## Sc$_2$NbAlB$_8$(0001) surface [No. 191]
r2SCAN results
surface energy γ: 1.79 J m⁻²

## beta′-AgZn(110) surface
r2SCAN results
surface energy γ: 0.99 J m⁻²

## Ti3C2Bi [P63/mmc], (0001) surface
r2SCAN results
surface energy γ: 0.49 J m⁻²

## Zn$_{12}$Ge$_5$O$_{20}$(CO$_4$) [No. 1], (1-10) face
r2SCAN results
surface energy γ: 0.86 J m⁻²

## CaAuCd(101) surface [No. 62]
r2SCAN results
surface energy γ: 0.81 J m⁻²

## Zr$_5$In$_3$Si(10-10) surface [No. 193]
r²SCAN+rVV10 results
surface energy γ: 1.67 J m⁻²

## Ta$_5$Ge$_3$(114) surface [No. 140]
r²SCAN+rVV10 results
surface energy γ: 2.56 J m⁻²

## Zr$_2$Ta$_3$Ge$_4$(010) surface [No. 62]
r2SCAN results
surface energy γ: 1.70 J m⁻²

## HfMoSi(112) surface [No. 62]
r2SCAN results
surface energy γ: 2.45 J m⁻²

## Cu2ZnSiS4 [Pc], (011) surface
r2SCAN results
surface energy γ: 0.40 J m⁻²

## Pd$_4$AlGe$_3$(100) surface [No. 8]
r2SCAN results
surface energy γ: 0.93 J m⁻²

## NbNi(10-14) surface [No. 166]
r2SCAN results
surface energy γ: 2.61 J m⁻²

## ordered Hg$_{0.5}$Zn$_{0.5}$S(100) surface [No. 122]
r2SCAN results
surface energy γ: 0.47 J m⁻²

## PdHf$_{14}$ZrO$_{32}$(11-3) surface [No. 1]
r2SCAN results
remark: may be polar
surface energy γ: 1.31 J m⁻²

## Zr$_7$Pd$_3$(10-12) surface [No. 186]
r2SCAN results
surface energy γ: 1.69 J m⁻²

## Pb$_{15}$BiTe$_{16}$(210) surface [No. 229]
r2SCAN results
surface energy γ: 0.27 J m⁻²

## SrTi7Al24 [P4/mmm], (100) surface
r2SCAN results
surface energy γ: 1.40 J m⁻²

## wolframite-type indium vanadate(11-1) surface [No. 13]
r²SCAN+rVV10 results
surface energy γ: 1.02 J m⁻²

## Ag16Cu8RhO4(PO4)7 [P1], (100) surface
r2SCAN results
surface energy γ: 0.49 J m⁻²

## Hf$_2$V$_2$C$_3$(001) surface [No. 12]
r2SCAN results
surface energy γ: 2.45 J m⁻²

## Sc$_4$HfN$_4$(10-17) surface [No. 166]
r2SCAN results
surface energy γ: 1.57 J m⁻²

## güggenite (Cu$_2$MgO$_3$), (001) face
r²SCAN+rVV10 results
surface energy γ: 1.05 J m⁻²

## Ga$_2$TeSe$_2$(010) surface [No. 9]
r²SCAN+rVV10 results
surface energy γ: 0.47 J m⁻²

## ordered In$_{0.125}$Ga$_{0.875}$As(110) surface [No. 216]
r2SCAN results
surface energy γ: 0.68 J m⁻²

## Mg$_4$Al$_6$O$_{12}$Te(100) surface [No. 217]
r2SCAN results
surface energy γ: 1.99 J m⁻²

## Ag2MgSiTe4 [I-4, tetragonal], (102) surface
r2SCAN results
surface energy γ: 0.36 J m⁻²

## ZnIrB$_4$C$_{16}$N$_{16}$(001) surface [No. 12]
r²SCAN+rVV10 results
surface energy γ: 0.23 J m⁻²

## ErMn$_2$Ge$_2$(001) surface [No. 139]
r²SCAN+rVV10 results
surface energy γ: 1.46 J m⁻²

## HgCdTe2 [I-42d], (102) surface
r2SCAN results
surface energy γ: 0.21 J m⁻²

## Zr2In3 [P4/m], (110) surface
r²SCAN+rVV10 results
surface energy γ: 1.54 J m⁻²

## Gd$_6$WO$_{12}$(0001) surface [No. 148]
r2SCAN results
surface energy γ: 0.84 J m⁻²

## TiSnSe$_3$(001) surface [No. 62]
r²SCAN+rVV10 results
surface energy γ: 0.24 J m⁻²